low-cristobalite SiO₂(101) carrying 4.9 single silanol (≡Si–OH) sites per nm², etch step (*O)SnF3 + H2O(g) → *OH + SnF3(OH)(g) (H2O breaking the last Sn-O back bond; once the site has reacted with 2 HF; Sn in place of the reacting Si atom; the site also has a dative bond to *OH), cell area 1.63 nm²
functional: RPBE//r2SCAN+rVV10
remark: r2SCAN+rVV10 missed its lab check on barriers; a higher saddle may lie on the way; other bonds change too; the saddle may be that of another motion
E_a (from the adsorbed state): 0.61 eV
transition-state energy relative to the separated reactants: -0.02 eV
energy barrier for the reverse reaction, starting from an intermediate: 0.75 eV

bare GaAs(110), reaction CCl4(g) → CCl3* + Cl* (dissociative adsorption; CCl3 goes to the As atom and Cl to the Ga atom) at two bonded surface atoms (bare Ga and bare As), 1.35 nm² supercell
functional: RPBE//r2SCAN+rVV10
remark: r2SCAN+rVV10 missed its lab check on barriers
E_a from the adsorbed state: 0.50 eV
transition-state energy relative to the separated reactants: 0.79 eV
reverse activation barrier E_a(rev): 1.58 eV
overall barrier height, largest energy difference between any state and a later, higher one: 0.79 eV

β-Si3N4(10-10) with 4.5 NH2 and 4.5 NH per nm², etch step (*N)Si(OH)3 + H2O(g) + H2O(g) → *NH + H2O(g) + Si(OH)4(g) (H2O breaking the last Si-N back bond, with a second H2O as the proton's relay; once the site has reacted with 2 H2O; the site also has a dative bond to *NH2), 1.32 nm² cell
functional: RPBE//r2SCAN+rVV10
remark: r2SCAN+rVV10 missed its lab check on barriers; a barrierless path may exist; a higher saddle may lie on the way; a lower path may exist
E_a (from the adsorbed state): 1.01 eV
transition-state energy relative to the separated reactants: 0.57 eV
energy barrier for the reverse reaction, starting from an intermediate: 2.25 eV
effective barrier (largest energy rise from an earlier to a later state along the pathway, including desorption): 1.01 eV

unpassivated, adsorbate-free Si(001) surface, 2×1, reaction H2S(g) → SH* + H* (dissociative adsorption) at facing atoms of two dimer rows (bare Si and bare Si), 2.36 nm² supercell
functional: rev-vdW-DF2//r2SCAN+rVV10
remark: r2SCAN+rVV10 missed its lab check on barriers; a state with two lone dangling bonds may have a lower, spin-polarized form
E_a from the adsorbed state: 0.18 eV
transition-state energy relative to the separated reactants: -0.75 eV
reverse activation barrier E_a(rev): 1.28 eV